Computed values

compound	symmetry	theory	atomic volume [Å³ per atom]
cubic BaPbTiSnO6	No. 216	DFT-PBE	13.5